First-principles data

Calculations on the (111) orthorhombic HfZrCuSi$_4$ surface in Cmcm with r2SCAN yield a surface formation energy of 1.91 J/m2. Calculations on the (0001) trigonal Fe$_2$Co$_3$Ge surface in P$\bar{3}$m1 with RPBE yield a surface formation energy of 1.63 J/m2. With r2SCAN, we obtain for the (01$\bar{2}$) triclinic Ba$_4$Fe$_4$O$_{11}$ surface in P1 a surface formation energy of 0.88 J/m2. With r2SCAN, we obtain for the (103) surface of Sc2TiPt3 in P4/mmm a surface formation energy of 1.34 J/m2.